First-principles data

PET-OMAD-S (machine-learned potential) run on GaAgRhIr (space group F4̄3m) finished: lowest zone-center optical phonon frequency (negative if imaginary) = 133.6 cm^-1
DFT (PBEsol) run on AuCuBa₂O₄ (space group C2/m) finished: lowest zone-center optical phonon frequency (negative if imaginary) = 37.91 cm^-1
PET-OMat-S+D3(BJ) (machine-learned potential) run on SnThLi₂Se₄ (space group P2/m) finished: lowest zone-center optical phonon frequency (negative if imaginary) = 43.23 cm^-1
SevenNet-0 (machine-learned potential) run on moncheite (PtTe₂), -1.6% biaxial strain in the (0001) plane finished: lowest zone-center optical phonon frequency (negative if imaginary) = 85.75 cm^-1
PET-MAD-S 1.6 (machine-learned potential) run on AlGaSSe₂ (space group Cc), -1.5% biaxial strain in the (001) plane finished: lowest zone-center optical phonon frequency (negative if imaginary) = 66.67 cm^-1
PET-OMat-S (machine-learned potential) run on ordered Ta₀.₅Nb₀.₅SiC₂ (space group P3m1), -3% biaxial strain in the (10-10) plane finished: lowest zone-center optical phonon frequency (negative if imaginary) = 47.39 cm^-1
DFT (r2SCAN) run on SiF3 (space group Fm-3m) finished: lowest zone-center optical phonon frequency (negative if imaginary) = -96.58 cm^-1, orientationally averaged electronic relative permittivity ε_r,∞ = 2.304, polarization-averaged long-wavelength refractive index = 1.518, extraordinary minus ordinary refractive index = 0.000
HSE06+D3(BJ) run on BiZnBr (space group Cmcm) finished: lowest zone-center optical phonon frequency (negative if imaginary) = 14.30 cm^-1
DFT (PBEsol) run on ordered Ta₀.₇₅Nb₀.₂₅Cr₂ (space group P4̄m2) finished: lowest zone-center optical phonon frequency (negative if imaginary) = 110.1 cm^-1
DFT (PBEsol) run on AsNO (space group P32) finished: lowest zone-center optical phonon frequency (negative if imaginary) = 130.9 cm^-1, orientationally averaged electronic relative permittivity ε_r,∞ = 4.621, polarization-averaged long-wavelength refractive index = 2.150, extraordinary minus ordinary refractive index = 0.078
rVV10 run on ordered Sn₀.₅Ge₀.₅Se₀.₅Te₀.₅ (space group Pmn2₁) finished: lowest zone-center optical phonon frequency (negative if imaginary) = 14.90 cm^-1
DFT (PBEsol) run on TaMoSi4C6 (space group P3m1) finished: lowest zone-center optical phonon frequency (negative if imaginary) = 42.98 cm^-1